{"formula": "P21/c monoclinic HfO2 with cation-site Nb (6.25%) and anion-site N (3.12%)", "case": "relaxed lattice parameters and positions (zero stress), one Hf30Nb2O62N2 SQS, no configurational averaging", "xc": "r²SCAN+rVV10", "density [g/cm³]": 9.964, "effective polar phonon frequency [cm-1]": 347}
{"formula": "monoclinic (P21/c) Hf0.5Zr0.5O2 with Al on 6.25% of the cation sites and compensating vacancies on 1.56% of the O sites", "case": "clamped to the polar phase's (111) plane at +2% biaxial strain, in its own lowest orientation, one quasi-random Hf15Zr15Al2O63 cell", "xc": "r²SCAN+rVV10", "density [g/cm³]": 7.975, "effective polar phonon frequency [cm-1]": 328}
{"formula": "Si2Zr", "sg": "Cmcm", "case": "randomly placed Si vacancies, Si-site fraction 4%, overall site fraction 2.9/100", "xc": "PBEsol", "density [g/cm³]": 4.94, "volume change from the perfect crystal with as many sites (uncertain by 0.5 points or more) [%]": -0.5}
{"formula": "polar orthorhombic (Pca21) ZrO2 with Lu on 3.12% of the cation sites and Nb on 3.12% of the cation sites", "case": "stress-free, one quasi-random Zr30LuNbO64 cell", "xc": "r²SCAN+rVV10", "density [g/cm³]": 6.166, "effective polar phonon frequency [cm-1]": 304}
{"formula": "Zn-Si co-doped wurtzite GaN with 8.33% Zn and 8.33% Si on the cation sites", "case": "(0001) film, equibiaxial strain +2%, one SQS realization, cell contents Ga40Zn4Si4N48", "xc": "r²SCAN+rVV10", "density [g/cm³]": 5.768, "effective polar phonon frequency (perpendicular to c) [cm-1]": 517, "effective polar phonon frequency (along c) [cm-1]": 511}
{"formula": "AlRu", "sg": "Pm-3m", "case": "randomly placed Ru vacancies, Ru-site fraction 12%, overall site fraction 6.1/100", "xc": "PBEsol", "density [g/cm³]": 7.35, "volume change from the perfect crystal with as many sites (uncertain by 0.5 points or more) [%]": -1.0}
{"formula": "monoclinic (P21/c) HfO2 with Tb on 12.5% of the cation sites and compensating vacancies on 3.12% of the O sites", "case": "stress-free, one quasi-random Hf28Tb4O62 cell", "xc": "r²SCAN+rVV10", "density [g/cm³]": 9.805, "effective polar phonon frequency [cm-1]": 333}
{"formula": "titanium-doped HfO2 in the polar Pca2_1 phase, Ti on 6.25% of cation sites", "case": "(111) film, equibiaxial strain -3%, one SQS realization, cell contents Hf30Ti2O64", "xc": "r²SCAN+rVV10", "density [g/cm³]": 10.620, "effective polar phonon frequency [cm-1]": 325}